First-principles data

- gaseous TeCl3, name: tellurium trichloride: ωB97M-V//ωB97X-D3(BJ) (remark: not checked against measurements) IE_v 9.36 eV, AIE 7.78 eV, EA (vertical) 3.04 eV, vertical electron detachment energy of the anion 4.01 eV
- dissociative attachment of a free electron to IrHF$_2$ (gas phase, products IrHF⁻ and F): PBE0-D3(BJ)//ωB97X-D3(BJ) (remark: not checked against measurements) thermodynamic energy threshold E$_{thr}$ at 0 K 2.22 eV
- NaSnS$_2$ (sodium tin sulfide) in R$\bar{3}$m, rhombohedral, crystal structure from r2SCAN: r2SCAN + spin-orbit coupling + Boltzmann transport with a constant mean free path (remark: the same calculation in r2SCAN missed its lab check; the lattice has imaginary phonons at 295 K in one or more functionals; a component's sign depends on the scattering that is assumed; so anisotropic that a polycrystal's value can lie far from the mean) ordinary low-field Hall coefficient R$_H$ for B ∥ a at 295 K (negative for electrons) 0.453 ×10⁻¹⁰ m³/C, 295 K low-field ordinary Hall coefficient (B along c, electrons negative, holes positive) -3.88 ×10⁻¹⁰ m³/C, orientationally averaged weak-field ordinary Hall coefficient at 295 K -0.991 ×10⁻¹⁰ m³/C
- Nb3Ni2Si in Fd-3m, r2SCAN structure: PBEsol + Boltzmann transport with a constant mean free path (remark: the same calculation in r2SCAN missed its lab check; may not be converged) ordinary R$_H$ (295 K, B → 0) -6.17 ×10⁻¹⁰ m³/C
- regular C-C bond with added H near the interface of SiO2 on the polar faces of 4H-SiC (model 4), 4H-SiC(0001) Si-face/SiO$_2$, interface no. 1, 1.1 Å on the semiconductor side: HSE06 (remark: one site in one model; the passivant doesn't stay bonded at the defect; the defect moves or rebonds away from this site; not checked against measurements) binding energy E$_b$ referenced to an isolated H atom, positive for a bound state, with the defect charge unchanged at 0 1.43 eV
- an O vacancy near the interface of Al2SiO5 on GaN(0001), 5.0 Å into the amorphous Al2SiO5 from interface 1, the Ga face, (0001), of GaN against Al2SiO5, total charge +1, reaction: H in the O vacancy → the vacancy + H on a nearby anion: r2SCAN + harmonic transition-state theory (remark: one path at one site in one model; the products have a lower arrangement; only H's modes are counted, with one too many at the saddle; no tunnelling; not checked against measurements) kinetic isotope effect on the reverse rate constant, k$_H$/k$_D$, at 125 °C 1.3, kinetic isotope effect on the reverse rate constant, k$_H$/k$_D$, at 400 °C 1.2
- the gas-phase reaction TiCp2Et2 → TiCp2HEt + C2H4: PBE0-D3(BJ) imaginary frequency of the transition state (absolute value) 112 cm^-1, r‡(C···H), breaking 2.133 Å, r‡(Ti···C), breaking 3.113 Å, Ti-H distance of the forming bond at the TS 1.672 Å
- amorphous Al2O3 with 7.2 OH per nm², reaction O-H* + MoOCl4 → O-MoOCl3* + HCl at a full inhibitor layer of aniline (bound by aniline + OH* → C6H6N* + H2O; 4.5 per nm²), less one molecule per cell,, 1.11 nm² cell: optB88-vdW//r2SCAN+rVV10 (remark: not checked against measurements; one patch of a glass that a learned potential made; the slab has a lower form) reaction energy between isolated reactants and isolated products 0.74 eV
- Ta (tantalum metal) in Im$\bar{3}$m, cubic, Cr$_\text{Ta}$: RPBE (remark: it's magnetic in only some functionals) μ_Cr of the defect atom (local, > 0 if aligned with the cell moment) 0.00 Bohr magnetons
- intermetallic ZrSn$_2$ in Fddd, orthorhombic, structure optimized with r2SCAN, axes chosen so that c > b > a: HSE06 G/A (ballistic) across (111) 0.420 ×10¹⁵ S/m²
- the reaction CH2CHCHCH* → CHCHCHCH* + H* on Si-terminated C54-TiSi2(111): optB88-vdW//rev-vdW-DF2 (remark: not checked against measurements; the surface itself rearranges) ΔE$_{rxn}$ (species adsorbed separately) 0.14 eV
- layer of F adatoms on the (111) surface of Pt, cell cross-section 1.29 nm^2: harmonic free energies on optB88-vdW//rev-vdW-DF2 (remark: rough, and ignores reactions) steady coverage at thermodynamic equilibrium under 10 Pa F$_2$ at 200 °C 14.8 per nm², steady coverage at thermodynamic equilibrium under 10 Pa F$_2$ at 300 °C 14.8 per nm², steady coverage at thermodynamic equilibrium under 10 Pa F$_2$ at 400 °C 14.8 per nm²
- elementary step CH$_3$C(CH)O* + * → CH$_3$C(C)O* + H* on Mo(321): r2SCAN+rVV10//rev-vdW-DF2 (remark: the same calculation in rev-vdW-DF2 missed its lab check) intrinsic activation energy of the surface step, from the adsorbed reactant 0.31 eV
- the reaction acac* + H2O* → Hacac* + OH* on Rh(111), Hacac: acetylacetone (enol), acac: acetylacetonate: harmonic transition-state theory on RPBE//rev-vdW-DF2 (remark: the saddle is mainly another motion than the bond's breaking) 200 °C forward rate constant per site at unit coverages, log10(k/s⁻¹) 6.3, 300 °C forward rate constant per site at unit coverages, log10(k/s⁻¹) 7.0, 400 °C forward rate constant per site at unit coverages, log10(k/s⁻¹) 7.5, log10 k$_b$ (s⁻¹ per site, unit coverages) at 300 °C 11.3
- bixbyite indium sesquioxide, Cl$_\text{O}$, charge +1, atom: In with 5 O at 2.07 to 2.20 Å and 1 Cl at 2.49 Å, 2.5 Å from the defect: HSE06 ΔSCF on r2SCAN geometries (remark: such values missed their lab check, which had only other elements) In 3d core-level shift relative to the same site in the perfect crystal 0.72 eV, In 3d binding energy minus its site-averaged value in the defect-free lattice 0.68 eV
- AlN(0001) with 3/4 ML NH$_2$ and 1/4 ML NH$_3$ on the top-layer Al atoms, tetrakis(tert-butoxo)hafnium adsorbed, simulation cell cross-section 1.00 nm²: optB88-vdW//r2SCAN+rVV10 (remark: not checked against measurements; crowded by its periodic images; the polar slab has an unscreened field) ΔE$_{ads}$ for the molecularly adsorbed state (negative = stable) -1.48 eV
- bare Cu(111) vs. methylated amorphous SiO$_2$ standing in for SiOCH, σ(Si-CH$_3$) = 2.8 nm⁻², σ(OH) = 1.4 nm⁻², initial uptake of bis(cyclopentadienyl)cobalt after the inhibitor butanethiol (100 Pa; a full layer wherever it stays), p$_{precursor}$ = 10 Pa: transition-state theory on optB88-vdW//r2SCAN+rVV10 (no better than guessing on published processes) (remark: r2SCAN+rVV10 missed its lab check on sticking probabilities; first steps on ideal surfaces, not a film's selectivity; one patch of a glass that a learned potential made; the slab may have a lower form; this approach missed its lab check on selectivity; uptake on Cu(111) is rough) base-10 logarithm of the uptake rate on Cu(111) relative to SiOCH at 150 °C -23.0, base-10 logarithm of the uptake rate on Cu(111) relative to SiOCH at 250 °C -19.4
- single Cu atom adsorbed on Ni(100): RPBE (remark: the same calculation in r2SCAN+rVV10 missed its lab check on barriers) minimum activation energy for surface diffusion by hopping 0.482 eV
- Rh at an Ru site in a-Ru$_{72}$B$_{28}$, averaged over sites: PBEsol on r2SCAN geometries (remark: not checked against measurements; a learned potential made the glass; sites were chosen for an easy hop of the host's atom) attractive interaction energy with a neighbouring Ru vacancy (negative if repulsive) 0.09 eV, activation barrier for a jump into an adjacent vacant Ru site 0.57 eV
- freestanding (001)-oriented ZrO$_2$ thin film 6 cation layers thick, cut from the ferroelectric orthorhombic Pca2_1 phase, polar along c, 1×2 in-plane supercell, 2 ion pairs adsorbed (OH⁻ on the positive side, H⁺ on the negative side), 1 substitutional strontium on zirconium sites and 1 oxygen vacancy per 53 Å² supercell, dopants in the cation plane nearest the positive polar surface: r2SCAN+rVV10 (remark: not checked against measurements; sensitive to the arrangement of H; the k-mesh can miss a band edge) ionisation potential at the positive polar surface 7.03 eV, ionisation potential at the negatively polarised face 5.54 eV, electron affinity of the positive polar surface 3.18 eV, E$_{ea}$ (negatively polarised face) 1.69 eV, calculated E$_{gap}$ (counting any surface states) 3.85 eV
- bare (100) face of TiN, reaction MoOCl4 → MoOCl3* + Cl* at a full inhibitor layer of ethanol (bound by EtOH → C2H5O* + ½ H2; 6.7 per nm²), simulation cell cross-section 1.78 nm²: r2SCAN+rVV10 (remark: not checked against measurements) ΔE‡ relative to the separated reactants -1.12 eV, transition-state energy difference between the inhibited and uninhibited surfaces (inhibited − uninhibited, each at its best site) 4.34 eV
- amorphous InGaZnO$_4$ with 6.9 OH per 100 Å² of surface, reaction O-H* + HfCl4 → O-HfCl3* + HCl at a full inhibitor layer of aniline (bound by aniline + OH* → C6H6N* + H2O; 4.3 per nm²), 1.16 nm² surface unit cell, gas-phase pressure of 10 Pa: transition-state theory on HSE06-D3(BJ)//r2SCAN+rVV10 (remark: not checked against measurements; from a constrained structure, not a true saddle; one patch of a glass that a learned potential made; the slab has a lower form; the top may be a constrained point on the way into the layer; with estimated vibrations) base-10 logarithm of the unimolecular rate constant from the adsorbed state in s⁻¹ at 250 °C -4.1
- Ta-doped polar orthorhombic (Pca2_1) ZrO$_2$ with Ta on 12.5% of the cation sites and compensating vacancies on 3.12% of the cation sites, zero stress, single Zr$_{27}$Ta$_4$O$_{64}$ SQS, single domain, axis 1 ∥ long axis, axis 3 ∥ P (fluorite reference): LDA (remark: not checked against measurements) piezoelectric modulus d$_{33}$ -4.9 pm/V, piezoelectric modulus d$_{31}$ -0.9 pm/V, piezoelectric modulus d$_{32}$ -2.7 pm/V, piezoelectric modulus d$_{15}$ -1.9 pm/V, piezoelectric modulus d$_{24}$ 11.5 pm/V, d33,f piezo coefficient of a clamped thin film (c-axis direction) -6.18 pm/V
- bulk GaN (P63mc) in which germanium occupies 6.25% of the gallium positions (impurity density 2.7×10²¹ cm⁻³), periodically repeated neutral dopants, lattice constants fixed at the undoped r2SCAN values, no SOC: r2SCAN (remark: not checked against measurements) dopant-induced VB edge shift (host-core reference) -0.075 eV, Bloch character retained by the valence band edge 92 %, Ge-projected weight of the valence-band edge 0.3 %, change in CBM energy due to doping, with the host atom cores as reference -0.265 eV, unfolded weight at the conduction band edge E$_c$ 95 %, Ge contribution to the conduction band minimum 6.9 %
- amorphous In-Ga-Zn oxide (In:Ga:Zn = 3:1:2), O atom (neighbours Ga at 1.91 Å (which has 4 O), Zn at 2.00 Å (4 O), Zn at 2.07 Å (4 O), In at 2.27 Å (5 O)), defect-free, quenched sample 3, rearranged to a lower form, 1 eV broadening, energy scale calibrated to ZnO's measured peak: r2SCAN with a full core hole (remark: such values missed their lab check; a learned potential made the glass) O K-edge onset energy (σ = 0.25 Mb) 532.24 eV, center of gravity of the O K-edge absorption from 528 to 548 eV 538.23 eV, location of the 1st of 3 maxima in the O K-edge absorption cross-section 533.7 eV, O K-edge absorption peak energy (2nd of 3 peaks) 536.8 eV, energy position of peak 3 of 3 in the O K-edge absorption spectrum 540.6 eV
- Ti-substituted Pca2₁ Hf$_{0.5}$Zr$_{0.5}$O$_2$, 6.25% of cation sites, (001) film, 0% epitaxial strain, one Hf$_{15}$Zr$_{15}$Ti$_2$O$_{64}$ SQS supercell: PBEsol (remark: not checked against measurements) a 5.234 Å, unit-cell dimension along the b axis 5.014 Å, lattice parameter c 5.042 Å
- TiO$_2$:Bi (rutile, 2 Bi_Ti + 1 V_O in 16 f.u.), stress-free monoclinic cell (Cm), most stable ordering examined, axes of the rutile prototype with a ≤ b, constant-strain values for one domain at 0 K: PBEsol (remark: the same calculation in r2SCAN+rVV10 missed its lab check; the rutile cell can't hold a distortion that may lower it; the cell is polar, so this may be a frozen ferroelectric's response; undoped rutile TiO2 comes out much too soft) mean zero-frequency dielectric permittivity ε(0) 177, static dielectric tensor component ε$_{aa}$ 170, static dielectric tensor component ε$_{bb}$ 170, static permittivity ε$_c$ 191
- wurtzite gallium(III) nitride in P6$_3$mc, hexagonal, Au$_\text{i}$, lowest-energy configuration for each charge state: r2SCAN (remark: not checked against measurements) relaxation volume in charge state 0 25.2 Å3, dE_f/dε for biaxial strain in the (001) plane, tension positive, q = 0 -507 meV/%, lowest slope of formation energy vs. tensile strain among defect orientations, uniaxial stress along [100], charge 0 -217 meV/%, highest slope of formation energy vs. tensile strain among defect orientations, uniaxial stress along [100], charge 0 -131 meV/%
- SiC in P63mc, V on Si's site at the double Shockley stacking fault (6,2) on (0001), 4H polytype, Zhdanov numbers counted towards the Si face, charge +1: r2SCAN (VASP) (remark: not checked against measurements; uncertain by about 0.01 eV from the potential step across the fault) energy change on moving the guest from a bulk cubic site on its lower-energy side of the polar fault to the site nearest the fault plane (negative if bound) 0.082 eV, energy change on moving the guest from a bulk cubic site on its lower-energy side of the polar fault to the lowest-energy site near the fault (negative if bound) 0.037 eV
- H-covered Si(001)-2×1, reaction SiH3CH3(g) + H* → SiH2CH3* + H2(g) (exchange with a surface group; the two bonds swap partners) at a surface Si atom, 2.36 nm² cell: transition-state theory on RPBE//r2SCAN+rVV10 (remark: not checked against measurements) log10 reaction rate (s⁻¹ per free site, from the gas, 1 Torr, 400 °C) -18.7, log10 reaction rate (s⁻¹ per free site, from the gas, 1 Torr, 600 °C) -13.8, log10 reaction rate (s⁻¹ per free site, from the gas, 1 Torr, 800 °C) -10.7, log10 reaction rate (s⁻¹ per free site, from the gas, 1 Torr, 1000 °C) -8.5
- SiClCH3* → CH3* + SiCl* reaction on nickel-terminated δ-Ni2Si(100) (axes b < a < c): optB88-vdW//rev-vdW-DF2 (remark: the same calculation in rev-vdW-DF2 missed its lab check) intrinsic activation energy of the surface step, from the adsorbed reactant 0.83 eV
- clean Ru(0001), O atom (in CO; bonded to C) of reacted CoCp(CO)2 (split into C6H5CoO (on Ru) and CO (on Ru)), coverage = 0.99/nm2: RPBE ΔSCF on r2SCAN+rVV10 geometries (remark: its lab check passed, but had no case like this; other products may be lower) binding energy E$_b$ of the oxygen 1s level with respect to the Fermi energy after calibration to one experimental line 531.78 eV